First-principles data

* AlNbO4 (F-43m): r2SCAN+D3(BJ)-ATM E_form -2.95 eV atom⁻¹
* Mn3Co4Ge (I4/mmm): DFT (r2SCAN) E_form -0.22 eV atom⁻¹
* ordered ZnSn0.5Si0.5Sb0.5As1.5 (P1): DFT (r2SCAN) E_form -0.20 eV atom⁻¹
* K2SeSO8 (P1): MACE-MPA-0 (machine-learned potential) E_form -1.39 eV atom⁻¹
* LaAgO2 (P63/mmc): DFT (LDA) (remark: doubtful: it includes the strain energy of another functional's geometry) E_form -2.42 eV atom⁻¹
* CaCuCN (P4/nmm): DFT-PBEsol E_form -0.35 eV atom⁻¹
* Ti2WIn (P4/mmm): optB86b-vdW E_form -0.19 eV atom⁻¹
* RbLuO2 (P63/mmc): MACE-MPA-0 (machine-learned potential) E_form -2.90 eV atom⁻¹
* lithium indium telluride (R-3m): PET-MAD-S 1.6 (machine-learned potential) E_form -0.69 eV atom⁻¹
* Mg4Al (Immm): optB88-vdW (remark: doubtful: it includes the strain energy of another functional's geometry) E_form 0.00 eV atom⁻¹
* Y2Mn2CoRuGe4 (C222): MACE-MPA-0 (machine-learned potential) E_form -0.58 eV atom⁻¹
* TiTaNbC3 (P-3m1): MS-B86bl E_form -0.72 eV atom⁻¹
* Ta2Nb3WC4 (Pm): DFT (r2SCAN) E_form -0.59 eV atom⁻¹
* Zr2TaSe4Te2 (P3m1): r2SCAN+D3(BJ) E_form -1.15 eV atom⁻¹
* SnPtS4 (P3m1), m/n superlattice, m = 2, n = 2: r2SCAN+D3(BJ) E_form -0.53 eV atom⁻¹
* Pb3HgSnS5 (R3m): SCAN (remark: doubtful: it includes the strain energy of another functional's geometry) E_form -0.45 eV atom⁻¹
* Mg2Lu3In (P-3m1): MS-PBEl E_form -0.22 eV atom⁻¹
* ordered In0.2Al0.8P (Imm2): DFT-PBEsol E_form -0.50 eV atom⁻¹
* RbNaGe2H6 (Pm): DFT-PBEsol E_form -0.09 eV atom⁻¹
* ordered Hf0.5Zr0.5TaSe4 (C2/m): HSE06+D3(BJ) (remark: doubtful: it includes the strain energy of another functional's geometry) E_form -1.17 eV atom⁻¹
* KGaS2 (C2/c): r2SCAN+D3(BJ) (remark: doubtful: it includes the strain energy of another functional's geometry) E_form -1.26 eV atom⁻¹
* ordered Sc3Ag2Al0.5In0.5 (I4/mmm): DFT-PBEsol E_form -0.37 eV atom⁻¹
* Cd2Zn3S3Te2 (Cm): PET-OMat-S (machine-learned potential) E_form -0.59 eV atom⁻¹
* LiCrSe2 (R3m): DFT (r2SCAN) E_form -1.08 eV atom⁻¹